Simulation summary

r2SCAN+rVV10 predicts that vacancy-compensated Y-doped Pca2₁ Hf₀.₅Zr₀.₅O₂, Y on 6.25% of cation sites and vacancies on 1.56% of O sites (biaxially strained (+3%) (001) film, one Hf₁₅Zr₁₅Y₂O₆₃ special quasi-random supercell, monodomain state, direction 1 the long axis and direction 3 the polar axis, with P measured from fluorite) has a clamped-ion piezoelectric constant e33 of 0.52 C/m2, an e33, ionic part of -2.90 C/m2 and a clamped-ion C33 of 399 GPa.
r2SCAN+rVV10 predicts that polar orthorhombic (Pca21) ZrO₂ with Ti on 6.25% of the cation sites (biaxially strained (-2%) (111) film, one Zr₃₀Ti₂O₆₄ special quasi-random supercell, monodomain state, direction 1 the long axis and direction 3 the polar axis, with P measured from fluorite) has a clamped-ion piezoelectric constant e33 of 0.67 C/m2, an e33, ionic part of -2.95 C/m2 and a clamped-ion C33 of 441 GPa.
r2SCAN+rVV10 gives scandium-doped wurtzite GaN (8.33% of cation sites) ((0001) film, +2% biaxial strain, one Ga₄₄Sc₄N₄₈ SQS, single-domain) a clamped-ion piezoelectric constant e33 of -0.80 C/m2, an e33, ionic part of 2.14 C/m2 and a clamped-ion C33 of 406 GPa.
r2SCAN+rVV10 predicts that gadolinium-doped wurtzite GaN (41.7% of cation sites) (unstressed single-domain crystal, disorder represented by a single Ga₂₈Gd₂₀N₄₈ quasirandom cell) has a clamped-ion piezoelectric constant e33 of -0.85 C/m2, an e33, ionic part of 2.52 C/m2 and a clamped-ion C33 of 311 GPa.
r2SCAN+rVV10 predicts that ZrO₂ (polar orthorhombic, No. 29) doped with Gd on 6.25% of cation sites and F on 3.12% of anion sites (σ = 0, Zr₃₀Gd₂O₆₂F₂ SQS (one configuration), monodomain, direction 1 = longest axis, direction 3 = +P defined from the fluorite structure) has a clamped-ion piezoelectric constant e33 of 0.62 C/m2, an e33, ionic part of -2.20 C/m2 and a clamped-ion C33 of 416 GPa.
r2SCAN+rVV10 predicts that Pca2₁ ZrO₂ ((001) layer strained biaxially by -1%, no domain walls, long axis as 1 and polarization direction as 3, fluorite taken as the nonpolar reference) has a clamped-ion piezoelectric constant e33 of 0.68 C/m2, an e33, ionic part of -2.01 C/m2 and a clamped-ion C33 of 430 GPa.
r2SCAN+rVV10 gives boron-doped wurtzite Al₀.₇₅Sc₀.₂₅N (8.33% of cation sites) ((0001) film, +3% biaxial strain, one Al₃₂Sc₁₂B₄N₄₈ SQS, single-domain) a clamped-ion piezoelectric constant e33 of -0.34 C/m2, an e33, ionic part of 3.51 C/m2 and a clamped-ion C33 of 375 GPa.
r2SCAN+rVV10 predicts that Pca2₁ HfO₂ ((011) layer strained biaxially by -1%, no domain walls, long axis as 1 and polarization direction as 3, fluorite taken as the nonpolar reference) has a clamped-ion piezoelectric constant e33 of 0.63 C/m2, an e33, ionic part of -2.02 C/m2 and a clamped-ion C33 of 466 GPa.
r2SCAN+rVV10 gives wurtzite GaN with Sc on 50% of the cation sites ((0001) film at +1% biaxial strain, one quasi-random Ga24Sc24N48 cell, single domain) a clamped-ion piezoelectric constant e33 of -0.69 C/m2, an e33, ionic part of 3.95 C/m2 and a clamped-ion C33 of 309 GPa.
r2SCAN+rVV10 gives vacancy-compensated Y-doped Pca2₁ ZrO₂, Y on 6.25% of cation sites and vacancies on 1.56% of O sites (biaxially strained (-1%) (111) film, one Zr₃₀Y₂O₆₃ special quasi-random supercell, monodomain state, direction 1 the long axis and direction 3 the polar axis, with P measured from fluorite) a clamped-ion piezoelectric constant e33 of 0.62 C/m2, an e33, ionic part of -2.28 C/m2 and a clamped-ion C33 of 426 GPa.
r2SCAN+rVV10 predicts that Pca2₁ Hf₀.₂₅Zr₀.₇₅O₂ (σ = 0, Zr₂₄Hf₈O₆₄ SQS (one configuration), monodomain, direction 1 = longest axis, direction 3 = +P defined from the fluorite structure) has a clamped-ion piezoelectric constant e33 of 0.65 C/m2, an e33, ionic part of -2.24 C/m2 and a clamped-ion C33 of 431 GPa.
r2SCAN+rVV10 predicts that wurtzite-structure GaN containing 12.5 at.% beryllium and 12.5 at.% silicon relative to total cations (unstressed single-domain crystal, disorder represented by a single Ga₃₆Be₆Si₆N₄₈ quasirandom cell) has a clamped-ion piezoelectric constant e33 of -0.81 C/m2, an e33, ionic part of 1.35 C/m2 and a clamped-ion C33 of 495 GPa.
r2SCAN+rVV10 predicts that vacancy-compensated La-doped Pca2₁ Hf₀.₅Zr₀.₅O₂, La on 12.5% of cation sites and vacancies on 3.12% of O sites (biaxially strained (0%) (001) film, one Hf₁₄Zr₁₄La₄O₆₂ special quasi-random supercell, monodomain state, direction 1 the long axis and direction 3 the polar axis, with P measured from fluorite) has a clamped-ion piezoelectric constant e33 of 0.47 C/m2, an e33, ionic part of -1.02 C/m2 and a clamped-ion C33 of 417 GPa.
r2SCAN+rVV10 gives Ge-substituted wurtzite AlN (cation-site fraction 18.8%) with compensating cation vacancies (cation-site fraction 6.25%) (unstressed single-domain crystal, disorder represented by a single Al₃₆Ge₉N₄₈ quasirandom cell) a clamped-ion piezoelectric constant e33 of -0.46 C/m2, an e33, ionic part of 1.93 C/m2 and a clamped-ion C33 of 470 GPa.
r2SCAN+rVV10 gives wurtzite Al0.75Sc0.25N with Y on 12.5% of the cation sites (stress-free, one quasi-random Al30Sc12Y6N48 cell, single domain) a clamped-ion piezoelectric constant e33 of -0.50 C/m2, an e33, ionic part of 3.07 C/m2 and a clamped-ion C33 of 351 GPa.
r2SCAN+rVV10 gives Gd/Nb co-substituted Pca2₁ Hf₀.₅Zr₀.₅O₂ (Gd on 12.5% of cation sites, Nb on 12.5% of cation sites) (σ = 0, Hf₁₂Zr₁₂Gd₄Nb₄O₆₄ SQS (one configuration), monodomain, direction 1 = longest axis, direction 3 = +P defined from the fluorite structure) a clamped-ion piezoelectric constant e33 of 0.65 C/m2, an e33, ionic part of -2.70 C/m2 and a clamped-ion C33 of 425 GPa.
r2SCAN+rVV10 gives polar orthorhombic (Pca21) Hf0.5Zr0.5O2 ((001) film at +1% biaxial strain, one quasi-random Hf16Zr16O64 cell, single domain, axis 1 the long one and 3 along the polarization as counted from fluorite) a clamped-ion piezoelectric constant e33 of 0.62 C/m2, an e33, ionic part of -2.45 C/m2 and a clamped-ion C33 of 430 GPa.
r2SCAN+rVV10 gives vacancy-compensated Sc-doped Pca2₁ ZrO₂, Sc on 6.25% of cation sites and vacancies on 1.56% of O sites (σ = 0, Zr₃₀Sc₂O₆₃ SQS (one configuration), monodomain, direction 1 = longest axis, direction 3 = +P defined from the fluorite structure) a clamped-ion piezoelectric constant e33 of 0.62 C/m2, an e33, ionic part of -2.05 C/m2 and a clamped-ion C33 of 420 GPa.
r2SCAN+rVV10 predicts that polar orthorhombic (Pca21) Hf0.5Zr0.5O2 with Al on 6.25% of the cation sites and compensating vacancies on 1.56% of the O sites ((111) film at -2% biaxial strain, one quasi-random Hf15Zr15Al2O63 cell, single domain, axis 1 the long one and 3 along the polarization as counted from fluorite) (remark: the polar phase is strongly distorted) has a clamped-ion piezoelectric constant e33 of 0.46 C/m2, an e33, ionic part of -1.56 C/m2 and a clamped-ion C33 of 478 GPa.
r2SCAN+rVV10 gives Y/Ta co-substituted Pca2₁ ZrO₂ (Y on 6.25% of cation sites, Ta on 6.25% of cation sites) (σ = 0, Zr₂₈Y₂Ta₂O₆₄ SQS (one configuration), monodomain, direction 1 = longest axis, direction 3 = +P defined from the fluorite structure) a clamped-ion piezoelectric constant e33 of 0.65 C/m2, an e33, ionic part of -2.35 C/m2 and a clamped-ion C33 of 423 GPa.
r2SCAN+rVV10 predicts that polar orthorhombic (Pca21) ZrO2 with Ba on 6.25% of the cation sites and compensating vacancies on 3.12% of the O sites ((001) film at 0% biaxial strain, one quasi-random Zr30Ba2O62 cell, single domain, axis 1 the long one and 3 along the polarization as counted from fluorite) has a clamped-ion piezoelectric constant e33 of 0.56 C/m2, an e33, ionic part of -2.27 C/m2 and a clamped-ion C33 of 391 GPa.
r2SCAN+rVV10 predicts that wurtzite-structure GaN containing 16.7 at.% zinc and 16.7 at.% zirconium relative to total cations (unstressed single-domain crystal, disorder represented by a single Ga₃₂Zn₈Zr₈N₄₈ quasirandom cell) has a clamped-ion piezoelectric constant e33 of -0.93 C/m2, an e33, ionic part of 2.71 C/m2 and a clamped-ion C33 of 397 GPa.
r2SCAN+rVV10 predicts that Y/Ta co-substituted Pca2₁ Hf₀.₅Zr₀.₅O₂ (Y on 6.25% of cation sites, Ta on 6.25% of cation sites) (biaxially strained (+2%) (001) film, one Hf₁₄Zr₁₄Y₂Ta₂O₆₄ special quasi-random supercell, monodomain state, direction 1 the long axis and direction 3 the polar axis, with P measured from fluorite) has a clamped-ion piezoelectric constant e33 of 0.59 C/m2, an e33, ionic part of -2.86 C/m2 and a clamped-ion C33 of 420 GPa.
r2SCAN+rVV10 gives wurtzite-structure AlN containing 8.33 at.% calcium and 8.33 at.% germanium relative to total cations (unstressed single-domain crystal, disorder represented by a single Al₄₀Ca₄Ge₄N₄₈ quasirandom cell) a clamped-ion piezoelectric constant e33 of -0.45 C/m2, an e33, ionic part of 1.89 C/m2 and a clamped-ion C33 of 441 GPa.
r2SCAN+rVV10 gives vacancy-compensated Pb-doped Pca2₁ Hf₀.₅Zr₀.₅O₂, Pb on 9.38% of cation sites and vacancies on 4.69% of O sites (σ = 0, Zr₁₅Hf₁₄Pb₃O₆₁ SQS (one configuration), monodomain, direction 1 = longest axis, direction 3 = +P defined from the fluorite structure) a clamped-ion piezoelectric constant e33 of 0.63 C/m2, an e33, ionic part of -2.15 C/m2 and a clamped-ion C33 of 398 GPa.
r2SCAN+rVV10 gives Y/Nb co-substituted Pca2₁ ZrO₂ (Y on 6.25% of cation sites, Nb on 6.25% of cation sites) (σ = 0, Zr₂₈Y₂Nb₂O₆₄ SQS (one configuration), monodomain, direction 1 = longest axis, direction 3 = +P defined from the fluorite structure) a clamped-ion piezoelectric constant e33 of 0.66 C/m2, an e33, ionic part of -2.40 C/m2 and a clamped-ion C33 of 420 GPa.
r2SCAN+rVV10 gives lanthanum-doped wurtzite Al₀.₇₅Sc₀.₂₅N (16.7% of cation sites) ((0001) film, -3% biaxial strain, one Al₂₈Sc₁₂La₈N₄₈ SQS, single-domain) a clamped-ion piezoelectric constant e33 of -0.79 C/m2, an e33, ionic part of 1.95 C/m2 and a clamped-ion C33 of 365 GPa.
r2SCAN+rVV10 predicts that wurtzite-structure Al₀.₇₅Sc₀.₂₅N containing 8.33 at.% magnesium and 8.33 at.% zirconium relative to total cations (unstressed single-domain crystal, disorder represented by a single Al₂₈Sc₁₂Zr₄Mg₄N₄₈ quasirandom cell) has a clamped-ion piezoelectric constant e33 of -0.48 C/m2, an e33, ionic part of 3.24 C/m2 and a clamped-ion C33 of 351 GPa.
r2SCAN+rVV10 gives wurtzite Al0.67Sc0.33N with Ga on 8.33% of the cation sites ((0001) film at -2% biaxial strain, one quasi-random Al28Sc16Ga4N48 cell, single domain) a clamped-ion piezoelectric constant e33 of -0.69 C/m2, an e33, ionic part of 2.43 C/m2 and a clamped-ion C33 of 393 GPa.
r2SCAN+rVV10 gives charge-compensated Al/Si co-doped polar orthorhombic HfO₂ (Pca2_1) with Al on 12.5% and Si on 6.25% of cation sites and vacancies on 3.12% of O sites (σ = 0, Hf₂₆Al₄Si₂O₆₂ SQS (one configuration), monodomain, direction 1 = longest axis, direction 3 = +P defined from the fluorite structure) a clamped-ion piezoelectric constant e33 of 0.42 C/m2, an e33, ionic part of -2.10 C/m2 and a clamped-ion C33 of 448 GPa.
r2SCAN+rVV10 predicts that polar orthorhombic (Pca21) ZrO₂ with Ce on 12.5% of the cation sites (biaxially strained (-2%) (001) film, one Zr₂₈Ce₄O₆₄ special quasi-random supercell, monodomain state, direction 1 the long axis and direction 3 the polar axis, with P measured from fluorite) has a clamped-ion piezoelectric constant e33 of 0.69 C/m2, an e33, ionic part of -1.77 C/m2 and a clamped-ion C33 of 432 GPa.
r2SCAN+rVV10 gives polar orthorhombic (Pca21) HfO2 with Ca on 6.25% of the cation sites and compensating vacancies on 3.12% of the O sites ((111) film at +2% biaxial strain, one quasi-random Hf30Ca2O62 cell, single domain, axis 1 the long one and 3 along the polarization as counted from fluorite) a clamped-ion piezoelectric constant e33 of 0.51 C/m2, an e33, ionic part of -1.56 C/m2 and a clamped-ion C33 of 418 GPa.